DFT results

BiSb<sub>3</sub>Te<sub>6</sub> [Cm, monoclinic], neutral antimony vacancy defect (Vac<sub>Sb</sub>) (site 2 of 3), 30-atom host supercell by DFT (r2SCAN) → density of states within about 0.4 eV of the Fermi level 0.191 states/eV per atom
Cu6GaSn [P-6m2], Zn substituting for Ga, 1 in 6 by DFT (r2SCAN) → density of states within about 0.4 eV of the Fermi level 0.270 states/eV per atom
TaMoN<sub>2</sub> [P6<sub>3</sub>/mmc, hexagonal], neutral antisite tantalum on the molybdenum sublattice (Ta<sub>Mo</sub>), 32-atom host supercell by DFT (r2SCAN) → density of states within about 0.4 eV of the Fermi level 0.264 states/eV per atom
MnNiP [P-62m, hexagonal], substitutional copper on the nickel site (Cu<sub>Ni</sub>), 16.7% Cu-doped by DFT-PBEsol → density of states within about 0.4 eV of the Fermi level 0.653 states/eV per atom, net spin moment of the cell 12.41 μB, largest spin moment on one atom 2.055 μB
HfTi<sub>4</sub>N<sub>5</sub> [R-3m, rhombohedral] by DFT-PBEsol → density of states within about 0.4 eV of the Fermi level 0.394 states/eV per atom
Ru<sub>2</sub>CoNiAl<sub>4</sub> [R-3m, rhombohedral] by DFT-PBEsol → density of states within about 0.4 eV of the Fermi level 0.257 states/eV per atom
NiAs-type SnCu, neutral interstitial oxygen atom (O<sub>i</sub>), 32-atom host supercell by PBE+D3(BJ) → density of states within about 0.4 eV of the Fermi level 0.318 states/eV per atom
TaSiC<sub>2</sub> [P6<sub>3</sub>mc, hexagonal], substitutional iron on the silicon site (Fe<sub>Si</sub>), substituted fraction x = 1/8 by DFT (LDA) → density of states within about 0.4 eV of the Fermi level 0.384 states/eV per atom, spin polarisation near the Fermi level -2.51 %, net spin moment of the cell 1.839 μB, largest spin moment on one atom 1.778 μB
Hf2TiVN4 [Cmmm] by r2SCAN+rVV10 (remark: doubtful) → density of states within about 0.4 eV of the Fermi level 0.310 states/eV per atom, spin polarisation near the Fermi level -25.98 %, largest spin moment on one atom 2.063 μB
delta-MoN [P63mc], O substituting for N (site 2 of 2), 1 in 16 by DFT (LDA) → density of states within about 0.4 eV of the Fermi level 0.378 states/eV per atom
TiTaN<sub>2</sub> [P-3m1, trigonal], neutral titanium vacancy defect (Vac<sub>Ti</sub>), 36-atom host supercell by DFT-PBE → density of states within about 0.4 eV of the Fermi level 0.503 states/eV per atom
Ge4Si3C [R3m], neutral Si-on-C antisite, 32-atom cell by GFN1-xTB (tight binding) → density of states within about 0.4 eV of the Fermi level 0.223 states/eV per atom
MoSi<sub>3</sub>C<sub>4</sub> [P3m1, trigonal] by DFT (LDA) (remark: doubtful: the average over energy may be far from the value at the Fermi level itself, and can even change the other way) → density of states within about 0.4 eV of the Fermi level 0.308 states/eV per atom
CoNi<sub>3</sub>Al<sub>4</sub> [R-3m, rhombohedral], substitutional copper on the cobalt site (Cu<sub>Co</sub>), substituted fraction x = 1/4 by DFT-PBEsol → density of states within about 0.4 eV of the Fermi level 0.473 states/eV per atom
CoNi<sub>3</sub>Si<sub>8</sub> [Pmmm, orthorhombic], neutral antisite cobalt on the silicon sublattice (Co<sub>Si</sub>) (next to 2 Co, 2 Ni and 6 Si), 24-atom host supercell by DFT (LDA) → density of states within about 0.4 eV of the Fermi level 0.399 states/eV per atom, spin polarisation near the Fermi level -14.90 %, net spin moment of the cell 1.222 μB, largest spin moment on one atom 0.911 μB
TiZrCN [R3m], neutral N-on-C antisite, 28-atom cell by DFT (r2SCAN) → density of states within about 0.4 eV of the Fermi level 0.297 states/eV per atom